Computed values

Calculations on SiGe7 in P-43m with PBEsol0 (remark: doubtful: the step to a band edge, which was taken from another method's bands, may not hold here) yield a computed band gap of 1.25 eV.
With PET-OMat-S (machine-learned potential), we obtain for the (010) surface of In4P2AsSb in Cm (film 10.7 angstroms in thickness) a surface energy of 0.42 J/m2.
Calculations on the (001) surface of C49 TiSi2 in Cmcm (film 7.1 angstroms in thickness) with revPBE yield a density of states within about 0.2 eV of the Fermi level of 0.442 states/eV per atom.
With GGA-PBEsol, we obtain for Li2Cr3TeO8 in R-3m a largest spin moment on one atom of 2.671 μB.
With MACE-MPA-0 (machine-learned potential), we obtain for Sn3SiO8 in C2 a shear modulus (Hill average) of 42.90 GPa, a Young's modulus (Hill average) of 112.5 GPa, a highest zone-centre vibration of the computed cell of 848.2 cm⁻¹, a Poisson's ratio (Hill average) of 0.311, a longitudinal speed of sound in a polycrystal of 5.443 km/s and a transverse speed of sound in a polycrystal of 2.849 km/s.
Calculations on HfTi3O8 in Immm with LAK (remark: doubtful: it includes the strain energy of another functional's geometry) yield an energy of mixing from TiO2 and HfO2 in the P42/mnm structure of 16.52 meV/atom.
Calculations on the (0001) surface of CoCu2 in P-3m1 (film 12.7 angstroms in thickness) with MEAM (force field) yield a surface energy of 1.24 J/m2.
Calculations on the (11-20) surface of In3AlP4 in P3m1 (film 6.1 angstroms in thickness) with PET-MAD-S 1.6 (machine-learned potential) yield a surface energy of 0.74 J/m2.
With GGA-PBE, we obtain for ZrTiC2 in R-3m a lattice constant a of 3.212 Å, a lattice constant c of 15.64 Å, a density of 5.816 g/cm³, a mean distance to the nearest neighbour of 2.244 Å and a shortest distance between two atoms of 2.220 Å.
With vdW-DF, we obtain for the (11-20) surface of GaAlN2 in P3m1 (9.4 Å film) a computed band gap of 2.47 eV.
Calculations on a sheet of Bi2Sb2SeTe5 in Pm (2 layers) with PBE+D3(BJ) (remark: doubtful) yield an electron affinity of 4.28 eV.
With TPSS, we obtain for IrAl in P3m1 (under -3% of biaxial strain in the (0001) plane) a density of states within about 0.4 eV of the Fermi level of 0.535 states/eV per atom.
Calculations on the (11-20) surface of PtSeTe in P3m1 (film 3.9 angstroms in thickness) with r²SCAN yield an electron affinity of 4.00 eV.
With LDA, we obtain for a neutral Ga-on-As antisite (site 1 of 5) in Ga4AlAs5 in Cm (30-atom cell) a mean outward shift of the defect site's first shell of neighbours of -0.015 Å and a largest shift of a host atom of 0.043 Å.
Calculations on Sn replacing Al in Ga3AlAs4 in I222 ((100)-oriented, in-plane biaxial strain of +0.5%, 1 of 4 sites doped) with PBEsol+D3 yield a computed widest gap near the Fermi level of 0.500 eV and a computed gap between filled and empty levels of 0.000 eV. When Ga0.75Al0.25As (alloy, F-43m) is measured, the band gap is 1.81 eV (film, 300 K, direct, reflectivity).
Calculations on the (100) surface of Li3Mo2AlO6 in C2/m (film 13.5 angstroms in thickness) with GGA-PBE yield a work function of 3.99 eV.
With LDA, we obtain for ScGaAl2P4 in P1 a volume of 21.1 Å³/atom.
With GGA-PBE, we obtain for Li2GeWO6 in R-3 a formation energy of -1.99 eV/atom.
With PET-OMat-S (machine-learned potential), we obtain for Bi substituting for Hf in HfTiN2 in P4/mmm (1 in 8) a substitution energy of 8.13 eV.
With SevenNet-0 (machine-learned potential), we obtain for the (001) surface of MgMnGe in P4/nmm (film 6.4 angstroms in thickness) a surface energy of 0.31 J/m2.
Calculations on YAl3P4 in Cm with GGA-PBE yield a formation energy of -0.66 eV/atom.
Calculations on YScNb2O8 in P2 with r2SCAN+D3(BJ)-ATM (remark: doubtful) yield a hole mass (harmonic mean over directions) of 1.878 m_e.
Calculations on ScHf4N5 in I4/m with GGA-PBE yield a formation energy of -1.81 eV/atom.
With r²SCAN, we obtain for the (111) surface of vacancy-ordered double perovskite Cs2MoCl6 (film 12.2 angstroms in thickness) (remark: doubtful: it includes the strain energy of another functional's geometry) a surface energy of 0.05 J/m2.
With optB86b-vdW, we obtain for a sheet of Zr2Se3S in Cm (1 layer) an electron affinity of 5.38 eV.
Calculations on a sheet of InGaSe2 in Cm (2 layers) with HSE03 yield an electron affinity of 4.12 eV.
Calculations on a sheet of Ge2SSe in Pmc21 (1 layer) with rVV10 yield a mean distance to the nearest neighbour of 2.499 Å, a height between the outermost atoms of 2.534 Å, a lattice constant a of 3.880 Å and a lattice constant b of 4.392 Å.
With r²SCAN, we obtain for SiGe3 in Cmcm a formation energy of 0.01 eV/atom.
Calculations on the (11-20) surface of LiBC in P63/mmc (5.5 Å film) with LDA (remark: doubtful: it includes the strain energy of another functional's geometry) yield a surface energy of 3.08 J/m2.
Calculations on a two-dimensional crystal of CdMgCl4 in C2/m (3L) with PBEsol+D3(BJ) yield an ionization energy of 7.95 eV.
Calculations on the (010) surface of PtPdGeSi in Pmc2_1 (film 6.1 angstroms in thickness) with GGA-PBEsol yield a density of states within about 0.2 eV of the Fermi level of 0.441 states/eV per atom.
With r²SCAN, we obtain for B replacing C (next to 3 Mo and 3 Zr) in Zr3MoC4 in R-3m (x_B = 25%) a lattice constant a of 3.280 Å, a lattice constant c of 32.34 Å, a mean distance from the doped site to its 6 nearest neighbours of 2.335 Å and a change in volume per atom of 2.125 %.